Simulation summary

NbC (No. 225), Mn diffusion via vacancies, substituting for Nb, as a complex with a vacant Nb site; PBEsol on r2SCAN geometries; magnetic moment of Mn at the transition state: 1.55 μB
O interstitial near the interface of SiO$_{2}$ and Si$_{0.75}$Ge$_{0.25}$(001) strained to Si, 1.0 Å into the Si0.75Ge0.25 from interface 2, bonded to 2 Si at charge 0; r²SCAN (remark: one site in one model; shallow levels aren't counted); stable charge state across the Si$_{0.75}$Ge$_{0.25}$ band gap: 0.00 e